hexafluorobutadiene adsorbed on fluorinated rutile TiO2(110), with 5.2 terminal F and 5.2 bridging F per nm², coverage 0.87 × 10¹⁴ cm⁻², molecular state
functional: r²SCAN+rVV10
remark: the gap nearly closes, so it's sensitive to the cell and method; the surface is metastable, as it has a lower form
shortest nonbonded distance from adsorbate C to surface F: 2.81 Å
largest change in C-C bond length on adsorption: 0.021 Å
largest change in C-F bond length on adsorption: -0.016 Å